Computed values

oxygen vacancy in amorphous In–Ga–Zn–O (In:Ga:Zn = 2:1:3), averaged over samples; HSE06 (relaxed in HSE06) + transition-state theory with r²SCAN prefactors (remark: a learned potential made the glass; not checked against measurements); trap-limited defect diffusivity at 100 °C as log10(D in cm²/s), E_F at the CBM, trapping in charge state 0 -20.0; trap-limited defect diffusivity at 200 °C as log10(D in cm²/s), E_F at the CBM, trapping in charge state 0 -16.0; trap-limited defect diffusivity at 300 °C as log10(D in cm²/s), E_F at the CBM, trapping in charge state 0 -13.5; trap-limited defect diffusivity at 400 °C as log10(D in cm²/s), E_F at the CBM, trapping in charge state 0 -11.7
interstitial H in amorphous In-Ga-Zn oxide (In:Ga:Zn = 2:3:1), 174-atom sample no. 6; HISS + transition-state theory with r²SCAN prefactors (remark: a learned potential made the glass; the activation energy is too high, to judge by measurements); log10(D [cm²/s]) (q = +1, T = 100 °C) -21.2; log10(D [cm²/s]) (q = +1, T = 200 °C) -17.1; log10(D [cm²/s]) (q = +1, T = 300 °C) -14.4; log10(D [cm²/s]) (q = +1, T = 400 °C) -12.5